First-principles data

Calculations on an In atom (bonded to 6 O; 3.42 Å from the defect) at interstitial H (charge -1; as a hydroxyl; nearest metals In at 2.5 Å, Ga at 2.6 Å, In at 2.6 Å, In at 2.7 Å and In at 3.3 Å) in a-InGaO (In:Ga = 2:1) with DFT-r2SCAN (remark: such values missed their lab check, which had only other elements; a learned potential made the glass; metals trap two of the electrons, and in HSE06 such forms are almost never as stable as charge +1) yield a quadrupole coupling C_Q of ¹¹⁵In of -148 MHz and a field-gradient asymmetry η of 0.85.
With HSE06 on r²SCAN geometries, we obtain for an In atom (bonded to 6 O; to 5 O without the defect; 2.76 Å from the defect) at interstitial H (charge -1; as a hydroxyl; nearest metals In at 2.6 Å, In at 2.8 Å, In at 2.8 Å, In at 2.8 Å and In at 3.2 Å) in a-InZnO (In:Zn = 2:1) (remark: such values missed their lab check, which had only other elements; a learned potential made the glass; it may ionize in a larger cell; metals trap two of the electrons, and in HSE06 such forms are almost never as stable as charge +1; includes a lasting rearrangement of the glass; the sign means little, as η is near 1) a quadrupole coupling C_Q of ¹¹⁵In of -118 MHz.